Simulation summary

HSE06 run on TiMo3Te8 (space group Pmm2), bismuth incorporated on the tellurium sublattice (site 3 of 4), 1 in 16 finished: density of states within about 0.4 eV of the Fermi level = 0.235 states/eV per atom
PBEsol run on Magnéli phase Ti8O15, nitrogen incorporated on the oxygen sublattice (site 14 of 15), 1 in 30 finished: density of states within about 0.4 eV of the Fermi level = 0.465 states/eV per atom, net spin moment of the cell = 0.000 μB, largest spin moment on one atom = 0.000 μB
HLE17 run on D022 TaPd3 (space group I4/mmm), Pt substituting for Pd (site 2 of 2), 1 in 27 finished: density of states within about 0.4 eV of the Fermi level = 0.511 states/eV per atom
r2SCAN run on CaIrNi (space group C2/m), neutral nickel-on-iridium antisite defect, 36-atom cell finished: density of states within about 0.4 eV of the Fermi level = 0.700 states/eV per atom
PBEsol run on CaGa3Al (space group I4mm), neutral gallium-on-aluminum antisite defect, 25-atom cell finished: density of states within about 0.4 eV of the Fermi level = 0.243 states/eV per atom
LDA run on A15 V3Al finished: density of states within about 0.4 eV of the Fermi level = 1.501 states/eV per atom, largest spin moment on one atom = 0.000 μB
N12 run on Ca3Ga5 (space group P2_1/m) finished: density of states within about 0.4 eV of the Fermi level = 0.377 states/eV per atom
HSE06 run on ZrNi2Ge3 (space group I4/mmm), Bi substituting for Ge (5-fold site), 1 in 12 finished: density of states within about 0.4 eV of the Fermi level = 0.297 states/eV per atom
r2SCAN run on Nb10Si6C (space group P-31m), neutral Nb interstitial, 34-atom cell finished: density of states within about 0.4 eV of the Fermi level = 0.457 states/eV per atom
HSE06 run on Au2Al (space group Pnma) finished: density of states within about 0.4 eV of the Fermi level = 0.194 states/eV per atom
HSE06 run on CaLa2Cu2O6 (space group I4/mmm) finished: density of states within about 0.4 eV of the Fermi level = 0.117 states/eV per atom
MGGAC run on Th7Te12 (space group P-6) finished: density of states within about 0.4 eV of the Fermi level = 0.342 states/eV per atom